Computed values

product complex for the gas-phase ligand-exchange reaction Zn(C2H5)2 + AlI3 → Zn(C2H5)I + Al(C2H5)I2, spin-zero state
functional: ωB97X-D3(BJ)
d(Zn–C) for the bond broken by the reaction: 4.80 angstrom
MBO of the Zn–C bond that breaks in the reaction: 0.00
d(Al–I) for the bond broken by the reaction: 2.57 angstrom
MBO of the Al–I bond that breaks in the reaction: 0.78
r(Zn–I) for the bond made in the reaction: 2.73 angstrom
Zn-I MBO (bond formed on reaction): 0.51

PF3 on Mo(110)
functional: r2SCAN+rVV10//rev-vdW-DF2
remark: the same calculation in rev-vdW-DF2 missed its lab check on binding energies
adsorption Gibbs free energy ΔG_ads(T, p) at T = 200 °C and p = 10 Pa, harmonic approximation: -0.63 eV
adsorption Gibbs free energy ΔG_ads(T, p) at T = 300 °C and p = 10 Pa, harmonic approximation: -0.38 eV
adsorption Gibbs free energy ΔG_ads(T, p) at T = 400 °C and p = 10 Pa, harmonic approximation: -0.14 eV

low-density a-InGaZnO4 (ρ = 4.75 g/cm³), Zn atom (bonded to 4 O; 3.65 Å from the defect) at an O vacancy (charge +2; the missing O was bonded to 1 In, 1 Ga and 1 Zn; nearest metals Zn at 2.0 Å, In at 2.3 Å, Ga at 2.9 Å, Zn at 3.2 Å and Ga at 3.3 Å)
functional: r²SCAN
remark: such values missed their lab check; a learned potential made the glass
⁶⁷Zn NQCC (C_Q): 41.7 MHz
electric-field-gradient (EFG) asymmetry η: 0.68

initially clean Al(110) after adsorption of 17.8 N atoms per nm², reaction 1/2 N2(g) → N(surface), simulation cell with a 0.90 nm² cross-section parallel to the surface
functional: RPBE//r2SCAN+rVV10
remark: r2SCAN+rVV10 missed its lab check; a rebuilt layer, which a real surface needn't reach
mean energy change of the reaction on going from zero to this coverage: -1.67 eV
mean differential reaction energy over the coverage step from 13.3 per nm² to this coverage: -1.80 eV

amorphous SiO2 with 4.1×10¹⁴ OH/cm², reaction [C4H10O3P]* + Mo(cht)(CO)3 → [C4H10O3P]Mo(cht)(CO)2* + CO (Mo(cht)(CO)3 = tricarbonyl(cycloheptatriene)molybdenum) at a full inhibitor layer of butylphosphonic acid (bound by BuPO3H2 + OH* → PC4H10O3* + H2O; 3.4 per nm²), 1.45 nm² slab cell, gas phase at 10 Pa
functional: transition-state theory on ωB97M-V//r2SCAN+rVV10
remark: not checked against measurements; a spectator ligand has slipped on or left its metal; an unconfirmed saddle; one patch of a glass that a learned potential made; the slab has a lower form; with estimated vibrations
activation energy for reaction out of the adsorbed state from the Arrhenius equation at 250 °C: 1.42 eV
decadic logarithm of the rate coefficient in s⁻¹ for reaction out of the adsorbed state at 250 °C: -1.1
base-10 logarithm of the reverse rate coefficient in s⁻¹ at 250 °C: 6.8
log10 of the reactive sticking probability at 250 °C: -13.3

cubic InP (F-43m, #216), Ir on the In site, total magnetic moment 2 μB for q = 0 and 3 μB for q = -1
functional: HISS
remark: the spin is unsure; from an extrapolated curve; such barriers missed their lab check, and real ones can be far lower
E_b,p (classical, CC diagram, q = -1 before capture): 1.05 eV

H interstitial near the amorphous Al2O3/amorphous InGaZn4O7 interface, 1.7 Å deep in the amorphous InGaZn4O7 measured from interface #2, number of bonds: 1 to O for charge +1 e, 2 to Zn for charge -1 e
functional: r²SCAN
remark: one site in one model; one charge is only metastable; its depth differs with its charge; the same calculation in HSE06 missed its lab check
(+1/0) charge transition level above the a-InGaZn4O7 VBM: 4.16 eV
(+1/-1) charge transition level above the a-InGaZn4O7 VBM: 2.44 eV

ruthenium film growth reaction Ru(CH2CHCHCH2)(CO)3(g) + 4 O2(g) → Ru(s) + 4 CO2(g) + 3 CO(g) + 3 H2(g)
functional: rev-vdW-DF2
remark: this method missed its lab check, putting depositions too far uphill
ΔE_rxn (electronic): -13.47 eV
Δ_rG at 200 °C, p_i = 1 bar for every gas: -17.02 eV
Δ_rG at 300 °C, p_i = 1 bar for every gas: -17.64 eV
Δ_rG at 400 °C, p_i = 1 bar for every gas: -18.26 eV

hydroxylated monoclinic HfO2(001), with 7.6 bridging OH per nm², after adsorbing 3.8 HCl per nm², 1.05 nm² cell
functional: r2SCAN+rVV10
mean Bader charge of added H bonded to 1 O: 0.63 e
⟨d(H–O)⟩ for added H bonded to 1 O: 0.967 angstrom

amorphous In-Ga-Zn oxide (In:Ga:Zn = 1:2:1), O atom (bonded to 1 Ga and 2 Zn; 3.11 Å from the defect) at an O vacancy (charge +2; the missing O was bonded to 2 Ga and 1 Zn; nearest metals Zn at 2.2 Å, Ga at 2.3 Å, Ga at 2.6 Å, Zn at 3.3 Å and Zn at 3.5 Å)
functional: HSE06 on r2SCAN geometries
remark: such values missed their lab check; a learned potential made the glass
¹⁷O quadrupole coupling C_Q (eQV_zz/h): 4.06 MHz

diamond cubic Si, Ge–vacancy pair (V_{Si}–Ge_{Si}), net charge 0 e
functional: r²SCAN
remark: such values missed their lab check; the ground state's spin is unsure; one k-point can split like atoms by about 0.3 eV; the frozen core may make Si's shifts 10 to 20% too large
Si 2p XPS binding energy shift from the pristine host (initial-state approximation, one atom 2.5 Å away from the defect center): 0.38 eV
initial-state Si 2p core-level binding-energy shift relative to the perfect crystal (single atom 2.7 Å from the defect center, lower value of the 2 inequivalent sites at that distance): 0.35 eV
initial-state ΔE_B(Si 2p) w.r.t. perfect crystal (one atom at r = 2.7 Å from defect center, higher-valued of 2 site types at this r): 0.53 eV
Si 2p XPS binding energy shift from the pristine host (initial-state approximation, one atom 3.0 Å away from the defect center): 0.23 eV
initial-state Si 2p core-level binding-energy shift relative to the perfect crystal, averaged over 2 atoms 3.1 Å from the defect center: -0.07 eV
initial-state Si 2p core-level binding-energy shift relative to the perfect crystal, averaged over 2 atoms 3.7 Å from the defect center: 0.23 eV

a-Al2O3 with OH coverage of 7.2 nm⁻², O atom (in a molecule with no bond to the surface; bonded to Ru; one of 4 alike) of intact adsorbed RuO4, 0.90 nm⁻² coverage
functional: r2SCAN+rVV10
remark: one small patch, and a learned potential made the glass; the surface is metastable, as it has a lower form
oxygen–ruthenium bond length: 1.69 angstrom
vertical position with respect to the top non-H surface atom prior to adsorption: 0.6 angstrom

amorphous indium gallium zinc oxide with an atomic ratio of In:Ga:Zn = 1:3:2, O atom (bonded to 2 Ga and 1 Zn at 1.81 to 2.07 Å), quenched, defect-free, sample ID 2
functional: r²SCAN
remark: such values missed their lab check; a learned potential made the glass
¹⁷O quadrupole coupling C_Q (eQV_zz/h): 4.64 MHz
electric-field-gradient (EFG) asymmetry η: 0.73

TiSi2 (Fddd), (110) surface, outer planes as cut: Si2/Si2/Ti2/Si2 at depths of 0.0/0.7/1.4/2.1 Å, axes: 4.8 × 8.3 × 8.5 Å
functional: optB88-vdW//rev-vdW-DF2
remark: not checked against measurements; in this method the crystal is unstable against its neighbouring phases
specific surface energy (at mid-range chemical potentials): 1.78 J/m^2

clean GaN(11-20), reaction GaCH3(g) → GaCH3* (adsorption of a growth species), 1.14 nm² cell
functional: HSE06-D3(BJ)//r2SCAN+rVV10
remark: not checked against measurements
energy of the adsorbed system relative to the separated surface and adsorbate: -2.38 eV

isolated neutral Se–Rb diatomic system, spin treatment: unrestricted, state: lowest found
functional: scalar-relativistic r2SCAN
⟨S²⟩ at 0.3 Å: 0.75
⟨S²⟩ at 0.35 Å: 0.75
⟨S²⟩ at 0.4 Å: 3.76
⟨S²⟩ at 0.45 Å: 0.75
⟨S²⟩ at 0.5 Å: 0.75
⟨S²⟩ at 0.6 Å: 3.76

aqueous [Pb(C2H3O2)(H2O)3]⁺ ion, roughly square pyramidal, singlet, ligand bound by 2 carboxyl O; ligand, in any protonation state: acetate
functional: B3LYP-D4/C-PCM with 12 explicit outer waters
avg. d(Pb–O_carboxyl): 2.616 angstrom
average Pb–OH₂ bond length: 2.571 angstrom
number of H-bonds donated by the solute to the outer waters: 6
number of solute–outer water hydrogen bonds with the solute as acceptor: 4

the aqueous cleavage of the Si-F bond of Si(SiH3)3-F (a cluster model of silicon after a halogen's etch) by water (helped by HF), 3 further explicit waters, etchant at 1 mol/L, associative path
functional: ωB97M-V/SMD//B3LYP-D4
remark: this method missed its lab check
Gibbs free energy of association of the separated reactants into the reactant complex at 25 °C: 26.3 kJ mol⁻¹
ΔG of the adduct intermediate with respect to the separate reactants at 25 °C: 44.1 kJ mol⁻¹
Gibbs free energy of TS2 (Si–F bond cleavage with H transfer) relative to the separated reactants at 25 °C: 68.3 kJ mol⁻¹
ΔG of the product complex vs. separated reactants (25 °C): 47.5 kJ mol⁻¹

wurtzite AlN co-doped with B (12.5% of cation sites) and Y (12.5% of cation sites), zero stress, single Al36B6Y6N48 SQS, lowest-energy unconstrained switching path found, 48 f.u. reversed
functional: HSE06 on r2SCAN+rVV10 geometries
remark: not checked against measurements
polarisation switching barrier: 41.8 meV per formula unit

gaseous AlCl2(OEt), name: dichloro(ethoxo)aluminium
functional: ωB97M-V//ωB97X-D3(BJ)
cation relaxation energy (E_relaxed − E_neutral geometry): -0.74 eV

electron-impact fragmentation of IrOBr4 gas into the cation IrBr4⁺ and the atomic anion O⁻
functional: CCSD(T)//ωB97X-D3(BJ)
remark: not checked against measurements; some of this molecule's thresholds have a large triples correction
thermodynamic threshold (T = 0 K): 10.48 eV

N-doped 3C-SiC (F-43m, 7.6×10²⁰ cm⁻³, 1.56% of C sites substituted), neutral dopants arranged periodically, fixed undoped r2SCAN cell, without spin-orbit interaction
functional: r²SCAN
remark: not checked against measurements
doping-induced valence band edge shift (aligned at the host cores): -0.029 eV
fraction of spectral weight preserved at the valence band edge: 97 %
VBM weight on N: 0.4 %
doping-induced conduction band edge shift (aligned at the host cores): -0.042 eV
retained spectral weight at the conduction band minimum (CBM): 99 %
atom-projected weight of N at the conduction band edge E_C: 0.9 %

clean Si(001) 2×1 surface terminated by two atomic layers of Ge, reaction SiH2Cl2(g) → SiH2Cl* + Cl* (dissociative adsorption; the two halves go to facing atoms of two dimer rows) at whichever two nearby dimer atoms give the lowest path (bare Ge and bare Ge), cell cross-section 2.36 nm² parallel to the surface
functional: r2SCAN+rVV10
ZPE contribution to the adsorption energy of the precursor state before reaction: 0.01 eV
difference in zero-point energy between the product and the separated reactants (product minus reactants): 0.01 eV

N-site O substitutional in a freestanding hexagonal BN sheet
functional: rev-vdW-DF2
stable charge state at midgap Fermi level: 1 e